First-principles data

Compound; Space group; System; Method; Remark; Result
amorphous In-Ga oxide (In:Ga = 3:1); -; "Ga atom (with a share of the trapped electrons; neighbours O at 1.88, 1.90 and 1.93 Å; nearest metal In at 2.69 Å; 1.7 Å from the defect) at an O vacancy holding one H (charge -1; as H on metal; the missing O was bonded to 1 In and 2 Ga; nearest metals Ga at 1.7 Å, Ga at 1.9 Å, In at 2.0 Å, In at 3.2 Å and Ga at 3.2 Å)"; LAK ΔSCF on r2SCAN geometries; "not checked against measurements; a learned potential made the glass; it may ionize in a larger cell; metals trap two of the electrons, and in HSE06 such forms are almost never as stable as charge +1; without the cell's charged background, about 0.2 eV higher per unit of positive charge"; Ga 2p core-level shift (CLS) from the mean Ga binding energy in the pristine film -0.79 eV
anatase TiO2 with 2 Gd for Ti and 1 O vacancy in 12 formula units; -; lowest arrangement found, stress-free, space group P1; HSE06 on r2SCAN+rVV10 geometries; "not checked against measurements; the anatase cell is partly reconstructed; 4f levels left out"; calculated band gap 4.23 eV
gas-phase dissociative ionization e⁻ + RuCp(CO)2 → Ru(CO)2⁺ + Cp + 2 e⁻; -; -; r2SCAN-D4//ωB97X-D3(BJ); not checked against measurements; thermodynamic threshold (T = 0 K) 11.63 eV
a single Rh adatom at a B step (with a triangular microfacet), with Ni in every second site of its edge, of Rh(111); -; -; transition-state theory on r2SCAN+rVV10 with PBEsol's prefactor; "this method missed its lab check on barriers; functionals disagree on its spin; the slab's magnetism may be an artefact; the added element's arrangement is assumed"; "terrace diffusion hop rate per path at 25 °C 7.8e+08 s⁻¹; terrace diffusion hop rate per path at 100 °C 3.9e+09 s⁻¹; terrace diffusion hop rate per path at 250 °C 2.4e+10 s⁻¹; terrace diffusion hop rate per path at 400 °C 6.6e+10 s⁻¹"
model SiOCH surface (methylated a-SiO2, 2.8 Si-CH3 and 1.4 OH per nm²) bearing O-MoOF3* formed from O-H* and MoOF4 with release of HF; -; H2 adsorbed, 1.45 nm² periodic slab model; rev-vdW-DF2//r2SCAN+rVV10; "not checked against measurements; one patch of a glass that a learned potential made; the reference surface relaxed to a lower form; the slab may have a lower form"; molecular E_ads, negative for exothermic adsorption -0.11 eV
the aqueous conversion of [Ni(C7H4O3)(H2O)4] (octahedral, triplet, ligand bound by 1 carboxyl O and 1 phenolic O) to [Ni(C7H5O3)(OH)(H2O)4] (octahedral, triplet, ligand bound by 1 carboxyl O, protonated at phenolic O); -; "balanced by liquid water; ligand, in any protonation state: salicylate"; r2SCAN-D4/SMD//B3LYP-D4 with no outer waters; not checked against measurements; ΔG° at 25 °C 24.5 kJ/mol
wurtzite-type GaN with scandium substituted on 33.3% of the cation sites; -; zero stress, single Ga32Sc16N48 SQS, homogeneous polarization switching via the nonpolar h-BN-like phase; r2SCAN+rVV10; -; "spontaneous polarization Ps (half the switched charge along c) 116.5 μC/cm2; average anion displacement relative to the cations 1.179 Å; average effective charge carried by an anion during switching -3.02 e"
MoO2Cl2 on the chlorinated (-111) surface of monoclinic HfO2, carrying 2.3 terminal and 6.9 bridging Cl per nm²; -; molecular adsorption, coverage 0.76 nm⁻²; RPBE-D3//r2SCAN+rVV10; not checked against measurements; energy of adsorption, negative when adsorption is favorable -0.46 eV
tausonite (SrTiO3); -; Mo_i center; r2SCAN; "the spin is unsure; a lower state may be missing"; "no. of unpaired e⁻ (charge +6) 0.0; no. of unpaired e⁻ (charge +5) 1; no. of unpaired e⁻ (charge +2) 4; no. of unpaired e⁻ (charge +1) 3; on-site magnetic moment of Mo in the +5 charge state, integrated over the PAW sphere 0.70 μ_B; on-site magnetic moment of Mo in the +2 charge state, integrated over the PAW sphere 2.86 μ_B"
amorphous In-Ga-Zn oxide (In:Ga:Zn = 5:1:6); -; "Zn atom (bonded to 5 O; 3.76 Å from the defect) at an O vacancy (charge 0; the missing O was bonded to 1 In and 3 Zn; nearest metals In at 1.5 Å, Zn at 1.8 Å, Zn at 1.9 Å, Zn at 2.6 Å and Zn at 3.0 Å)"; r2SCAN; "such values missed their lab check; a learned potential made the glass"; "⁶⁷Zn quadrupole coupling constant (C_Q) 9.6 MHz; electric-field-gradient (EFG) asymmetry η 0.24"
zinc blende BP; -; Ga_B center, N_defect = 1E+20 cm-3, zero defect charge; PBEsol (partly with r2SCAN force constants) + T-matrix and Boltzmann transport; the same calculation in r2SCAN missed its lab check; "relative reduction in κph (300 K) 66 %; additional thermal resistivity at 300 K 3.9 m K/kW"
CoSi2; Fm-3m, no. 225; Pt_Si center; RPBE + defect scattering theory; not checked against measurements; dilute-limit defect resistivity per at.% 28.1 μΩ cm per at.%
NH3* on Al/Sc-terminated Al3Sc(111); -; periodic surface cell of 1.16 square nanometres; optB88-vdW//rev-vdW-DF2; not checked against measurements; "average adsorption energy per adsorbate at a coverage of 0.9 nm⁻² (negative if bound) -1.04 eV; average adsorption energy per adsorbate at a coverage of 3.4 nm⁻² (negative if bound) -0.91 eV; average adsorption energy per adsorbate at a coverage of 4.3 nm⁻² (negative if bound) -0.75 eV; average adsorption energy per adsorbate at a coverage of 5.2 nm⁻² (negative if bound) -0.63 eV"
amorphous In-Ga mixed oxide with a molar In-to-Ga ratio of 2:1; -; "Ga atom (neighbours O at 1.82, 1.84, 1.84 and 1.88 Å; nearest metal In at 3.05 Å; 4.82 Å from the defect) at an O vacancy (charge +1; the missing O was bonded to 2 In and 2 Ga; nearest metals Ga at 1.8 Å, Ga at 1.9 Å, In at 2.6 Å, In at 2.9 Å and Ga at 3.4 Å)"; LAK on r2SCAN geometries; "not checked against measurements; a learned potential made the glass; the isotropic part lacks core polarization; this form is never the stable one in HSE06"; "isotropic component of the ⁶⁹Ga hyperfine coupling tensor 82.0 MHz; smallest-magnitude principal value of the ⁶⁹Ga hyperfine tensor 78.0 MHz; ⁶⁹Ga HFC tensor principal value of intermediate magnitude 78.4 MHz; largest-magnitude principal value of the ⁶⁹Ga hyperfine tensor 89.7 MHz"
gas-phase dissociative electron attachment e⁻ + SeMe(NHMe) → SeMe⁻ + NHMe; -; -; ωB97M-V//ωB97X-D3(BJ); not checked against measurements; thermodynamic threshold (T = 0 K) 0.53 eV
the gas-phase ion-pair formation e⁻ + AlH(OMe) → Al(OMe)⁺ + H⁻ + e⁻; -; -; ωB97M-V//ωB97X-D3(BJ); not checked against measurements; thermodynamic threshold (T = 0 K) 9.36 eV
gaseous hmds; -; name: bis(trimethylsilyl)aminyl radical; r2SCAN-D4//ωB97X-D3(BJ); not checked against measurements; "ionization energy without geometry relaxation 8.14 eV; adiabatic ionization potential with rearrangement of the cation 5.78 eV; vertical electron affinity (VEA) 1.86 eV; VDE (anion) 2.86 eV"
amorphous Si3N4; -; reaction Si-N + H2S → Si-SH + H-N of one molecule with one Si-N bond, at one 1.82 Å bond picked for a low transition state, with the attacked Si bonded to 4 N, and the leaving N to 3 Si at angles of 90° and 134° to the bond; r2SCAN on r2SCAN+rVV10 geometries; "barely checked against measurements; a learned potential made the glass; other bonds change too; probably about 0.2 eV too low, to judge by coupled cluster on molecules; the highest of 2 saddles"; E(TS) − E(free molecule) − E(empty glass) 3.72 eV
MoP; P-6m2, no. 187; free-standing 3.08 nm thick (10-10) film, asymmetric slab of 22 atomic layers, P-terminated top surface; RPBE on rescaled r2SCAN geometries; not checked against measurements; "energy ΔE above the bulk crystalline phase (T = 0 K) 0.114 eV/atom; energy relative to bulk, normalised to the nominal surface area (T = 0 K) 1.93 J/m2"
gas-phase reaction e + SiHClI → SiHI + Cl⁺ + 2e; -; -; B2GP-PLYP-D3(BJ)//ωB97X-D3(BJ); not checked against measurements; thermodynamic threshold (T = 0 K) 16.22 eV
aqueous cleavage of the Si-O bond of Si(OH)3-OCH3 (a cluster model of deposited SiO2) by HF2⁻; -; 3 additional explicit water molecules, 1 M etchant, associative mechanism; LC-ωPBE-D3(BJ)/SMD//B3LYP-D4; this method missed its lab check; "Gibbs energy change ΔG for forming the prereaction complex from the separated reactants at 25 °C 11.4 kJ/mol; Gibbs free energy of the first transition state (Si-F bond formation and H transfer) relative to the separated reactants at 25 °C 48.0 kJ/mol; G_rel of the 1st intermediate (adduct, T = 25 °C, referenced to separated reactants) 30.2 kJ/mol; G(TS2) − G(separated reactants) for H transfer at 25 °C 57.8 kJ/mol; relative Gibbs energy of the adduct INT2 (25 °C, separated reactants as zero) 23.9 kJ/mol; TS3 free energy vs. free reactants (Si-O bond rupture, 25 °C) 27.3 kJ/mol"
gaseous SiHF2; -; name: difluorosilyl radical; r2SCAN-D4//ωB97X-D3(BJ); this method's mean absolute error is over its lab check's limit; adiabatic electron affinity (AEA) 1.52 eV
amorphous 2:1:2 indium-gallium-zinc oxide; -; "Zn atom (neighbours O at 1.89, 2.00, 2.00 and 2.04 Å; H at 1.95 Å; nearest metal Zn at 2.96 Å; 1.95 Å from the defect) at interstitial H (charge 0; as H on metal; nearest metals Zn at 1.7 Å, Zn at 2.0 Å, In at 3.1 Å, Ga at 3.1 Å and Zn at 3.3 Å)"; r2SCAN; "a learned potential made the glass; the structure isn't a minimum in HSE06; this form is never the stable one in HSE06"; "local s spin magnetization inside the PAW sphere -0.007 electrons; p-projected spin density integrated over the atomic PAW sphere -0.003 electrons; d-projected spin population within the atomic PAW sphere 0.042 electrons"
dissociative electron ionisation of an isolated BClBr molecule into BCl⁺, atomic bromine and 2 outgoing electrons; -; -; r2SCAN-D4//ωB97X-D3(BJ); not checked against measurements; thermodynamic threshold (T = 0 K) 12.70 eV
gas-phase reaction SiCl(CH3)3 + HOSiH2OSiH2OH → Si(CH3)3(OSiH2OSiH2OH) + HCl; -; "second reactant: a molecular model of a pair of neighbouring silanols; surface modeled: silica"; transition-state theory with Eckart tunneling on ωB97M-V//ωB97X-D3(BJ); "not checked against measurements; a proton relay through the neighboring OH wasn't searched, and can be far lower"; "log10 of the per-collision reaction probability at 100 °C in the high-pressure limit -18.8; log10 of the per-collision reaction probability at 200 °C in the high-pressure limit -16.4; log10 of the per-collision reaction probability at 300 °C in the high-pressure limit -14.8; log10 of the per-collision reaction probability at 400 °C in the high-pressure limit -13.6"
Mo adatom on Al/Mo-terminated A15 Mo3Al(100); -; unreconstructed surface, lowest-energy termination; r2SCAN + transition-state theory with r2SCAN vibrations; "this method missed its lab check on pure metals' adatoms; a lower path may exist; may include the magnetism of the slab's underside; uses lower magnetic states in which it wasn't relaxed; this ideal face wouldn't be stable in equilibrium"; "log10 of the single-defect diffusivity D in cm²/s at T = 300 °C along the slower of two orthogonal in-plane directions -21.6; stoichiometric-crystal log₁₀ of the surface mass-transport coefficient δD in cm³/s at 100 °C, along the harder of two perpendicular surface diffusion directions -48.6; stoichiometric-crystal log₁₀ of the surface mass-transport coefficient δD in cm³/s at 300 °C, along the harder of two perpendicular surface diffusion directions -35.2; stoichiometric-crystal log₁₀ of the surface mass-transport coefficient δD in cm³/s at 400 °C, along the harder of two perpendicular surface diffusion directions -31.5"
reaction Ni(CH2CHCH2)(Cp)* + O* → Ni(cyclo[CCHCHCHCH])(CH2CHCH2)* + OH* on Ni(111); -; -; harmonic transition-state theory on r2SCAN+rVV10//rev-vdW-DF2; "the same calculation in rev-vdW-DF2 missed its lab check on barriers; a lower minimum lies just before the saddle"; "log₁₀(k1/s⁻¹), forward step, per site with θ = 1 for each adsorbed reactant, T = 200 °C 4.9; log₁₀(k1/s⁻¹), forward step, per site with θ = 1 for each adsorbed reactant, T = 300 °C 6.3; log₁₀(k1/s⁻¹), forward step, per site with θ = 1 for each adsorbed reactant, T = 400 °C 7.3"
Ta at the Σ9 (221)[1-10] symmetric tilt grain boundary in fcc Cu; -; substituting for Cu 3.4 Å from the boundary plane, one solute atom per 0.77 nm²; r2SCAN; this method missed its lab check; solute segregation energy, referenced to a substitutional site in bulk Cu (negative values favour segregation) -0.20 eV
gaseous Si2H5Cl; -; name: chlorodisilane; B2GP-PLYP-D3(BJ)//ωB97X-D3(BJ); not checked against measurements; VDE (anion) 1.65 eV
aqueous-phase scission of the germanium–silicon bond in Ge(SiH3)F2-SiH3 (a molecular model for SiGe) by the OH⁻ ion; -; 3 additional explicit water molecules, 1 M etchant, associative mechanism; ωB97M-V/SMD//B3LYP-D4; "this method missed its lab check; ωB97M-V's barriers for Ge and SiGe are far above those from measured etch rates"; "gas-phase electronic energy component of the Gibbs free energy of activation at 25 °C 136.8 kJ/mol; solvation part of ΔG_act (continuum model, T = 25 °C) 11.0 kJ/mol; ZPE correction to the activation free energy at 25 °C -22.8 kJ/mol; thermal enthalpy part of the Gibbs energy barrier at 25 °C 2.2 kJ/mol; entropic component of the activation free energy (−TΔS, 25 °C) -7.6 kJ/mol"
acac adsorbed on Si-terminated PtSi(011) (axes b < a < c); -; acac: acetylacetonate; r2SCAN+rVV10//rev-vdW-DF2; the same calculation in rev-vdW-DF2 missed its lab check; formation energy relative to CH4(g), H2O(g) and H2(g) 3.69 eV
step Si(CH3)3(OSi(OH)3) + HF → SiF(CH3)3 + Si(OH)4 in aqueous medium; -; undissociated solutes at 1 mol L⁻¹ in pure water, no explicit solvent molecules; ωB97M-V/C-PCM//B3LYP-D4; checked against only a few measurements; Gibbs free energy change for the reaction at 25 °C -35.7 kJ/mol